First-principles data

dielectric-dependent r2SCAN hybrid on r2SCAN geometries predicts that C interstitial at the interstitial-type Frank partial dislocation in Si (Fd-3m, cubic) (Burgers vector 1/3⟨111⟩, line along ⟨110⟩, fault plane (111), core structure: 5/7 ring, with every atom fourfold, one defect per 15.4 Å of line) (remark: the same calculation in r2SCAN missed its lab check) has a binding energy to the dislocation (positive if they attract, charge 0) of 2.63 eV.